Calculations on O interstitial defect in a low-density amorphous InGaZnO4 network (4.75 g cm⁻³) (at a site where it rests at charge 0 as a peroxide ion, with O bonded to Zn at 1.96 Å, Ga at 2.13 Å, and O bonded to Zn at 2.02 Å, In at 2.16 Å, Fermi level at the conduction band minimum, against ½O2) with r²SCAN (remark: a learned potential made the glass; not checked against measurements, and a related check on crystals missed; a single hole may be bound too weakly; one site in one model) yield a formation energy (charge -1) of -0.38 eV.

With r²SCAN, we obtain for missing O atom near the interface of amorphous SiO2 with amorphous InGaZnO4 (site in the amorphous SiO2 film, 3.2 Å off interface 1, CN = 2 (Si), electron chemical potential at the a-InGaZnO4 VBM, with respect to O2 molecules) (remark: one site in one model; not checked against measurements) a formation energy (charge +1) of 5.13 eV and a formation energy (charge 0) of 5.43 eV.